Within DD-RSH-CAM, the point defect Ga_Zr in monoclinic zirconium oxide [P21/c] (1/8 substitution) (remark: doubtful) is found to have a net spin magnetic moment per cell of 1 Bohr magnetons.
The point defect Nb_Sn in TlHSnF6 [P1] (1/4 substitution) was studied in PBEsol, where its net spin magnetic moment per cell equals 1 Bohr magnetons and its max. atomic spin moment m_s equals 0.517 Bohr magnetons.
Co substituting for Si (site 3 of 4) in GeSi3 [P-4m2] (1 in 24) was studied in PBEsol (remark: doubtful: the moment doesn't fit the electron count, so bands are partly filled on this k-mesh), where its net spin magnetic moment per cell equals 0.808 Bohr magnetons and its max. atomic spin moment m_s equals 0.399 Bohr magnetons.
The point defect Mn_Mg (10-fold site) in Mg4AuSn [R-3m] (1/16 substitution) was studied in HSE06 (remark: doubtful), where its net spin magnetic moment per cell equals 4.136 Bohr magnetons.
The point defect Li_Ni in NiCr2O4 (nickel chromite) [I41/amd] (1/4 substitution) was studied in HSE06 (remark: doubtful: the cells may be in different spin or electronic states, so their differences needn't come from the stated change), where its net spin magnetic moment per cell equals 25 Bohr magnetons and its max. atomic spin moment m_s equals 2.851 Bohr magnetons.
Within WC, the point defect Se_C (site 4 of 4) in 8H-silicon carbide (Se doping level: 12.5%) (remark: doubtful) is found to have a net spin magnetic moment per cell of 0.157 Bohr magnetons and a max. atomic spin moment m_s of 0.050 Bohr magnetons.
Within rev-vdW-DF2, the neutral point defect Bi_Te in Sr3Bi2S4Te2 [R-3m] (calculated in a cell of 33 atoms) (remark: doubtful: the moment doesn't fit the electron count, so bands are partly filled on this k-mesh) is found to have a net spin magnetic moment per cell of 0.556 Bohr magnetons and a max. atomic spin moment m_s of 0.107 Bohr magnetons.
Within SCAN+rVV10, Cu substituting for Zn in LiNbO3-type ZnTiO3 [R3c] (1 in 8) is found to have a net spin magnetic moment per cell of 1 Bohr magnetons and a max. atomic spin moment m_s of 0.689 Bohr magnetons.
A neutral P vacancy (site 4 of 4) in B3P2Sb [P3m1] (48-atom cell) was studied in HSE06, where its net spin magnetic moment per cell equals 1 Bohr magnetons.
Zn substituting for B in Ba2MgB2O6 [R-3m] (1 in 8) was studied in r²SCAN, where its net spin magnetic moment per cell equals 1 Bohr magnetons and its max. atomic spin moment m_s equals 0.201 Bohr magnetons.
Zr substituting for Lu in Ba2Lu2O5 [P4/mmm] (1 in 8) was studied in r2SCAN+D3(BJ), where its net spin magnetic moment per cell equals 0.999 Bohr magnetons and its max. atomic spin moment m_s equals 0.056 Bohr magnetons.
Within r2SCAN+D4, the point defect Bi_Zn in Mg2ZnS2Se [Cmc21] (1/8 substitution) is found to have a net spin magnetic moment per cell of 1 Bohr magnetons and a max. atomic spin moment m_s of 0.313 Bohr magnetons.
The neutral point defect H_i in double perovskite LiLa2RuO6 (calculated in a cell of 40 atoms) was studied in BEEF-vdW (remark: not the ground state), where its net spin magnetic moment per cell equals 11 Bohr magnetons and its max. atomic spin moment m_s equals 1.885 Bohr magnetons.
The point defect Pt_Cr in rhombohedral chromium trichloride (1/8 substitution) was studied in rev-vdW-DF2, where its net spin magnetic moment per cell equals 22 Bohr magnetons and its max. atomic spin moment m_s equals 2.851 Bohr magnetons.
Within r2SCAN+D4, the point defect Sb_Te in Sr2OTe [Cmcm] (1/8 substitution) is found to have a net spin magnetic moment per cell of 1 Bohr magnetons and a max. atomic spin moment m_s of 0.535 Bohr magnetons.
Within LDA, the point defect As_Ge (5-fold site) in Y2CoNi4Ge3 [P-4m2] (1/9 substitution) (remark: doubtful) is found to have a net spin magnetic moment per cell of 5.66 Bohr magnetons.
Ga substituting for V in wolframite-type InVO4 [P2/c] (1 in 4) was studied in rev-vdW-DF2+U, where its net spin magnetic moment per cell equals 2 Bohr magnetons and its max. atomic spin moment m_s equals 0.518 Bohr magnetons.
Within PBEsol, the point defect Mn_Nb in rock-salt niobium(IV) carbide (1/16 substitution) (remark: doubtful) is found to have a net spin magnetic moment per cell of 1.726 Bohr magnetons.
Within BEEF-vdW, V substituting for Mo in Na3MoCl6 [P-31c] (1 in 4) is found to have a net spin magnetic moment per cell of 11 Bohr magnetons and a max. atomic spin moment m_s of 2.513 Bohr magnetons.
Within PBEsol, N substituting for O in BeCdO2 [I-42d] (3.12% N) is found to have a net spin magnetic moment per cell of 1 Bohr magnetons and a max. atomic spin moment m_s of 0.454 Bohr magnetons.
The neutral point defect V_Ni (5-fold site) in CaBe2Ge2-type CeNi2As2 (calculated in a cell of 30 atoms) was studied in PBEsol, where its net spin magnetic moment per cell equals 0.194 Bohr magnetons and its max. atomic spin moment m_s equals 0.112 Bohr magnetons.
The neutral point defect V_Ba in barite (barium sulfate) (calculated in a cell of 48 atoms) was studied in r2SCAN+D3(BJ), where its net spin magnetic moment per cell equals 2 Bohr magnetons and its max. atomic spin moment m_s equals 0.162 Bohr magnetons.
The point defect Ta_Zr in ZrBr2I2 [P-1] (1/6 substitution) was studied in r2SCAN+rVV10, where its net spin magnetic moment per cell equals 1 Bohr magnetons and its max. atomic spin moment m_s equals 0.636 Bohr magnetons.
The point defect Ir_Ca in scheelite-type calcium molybdate (1/8 substitution) was studied in TASK, where its net spin magnetic moment per cell equals 3.017 Bohr magnetons and its max. atomic spin moment m_s equals 2.569 Bohr magnetons.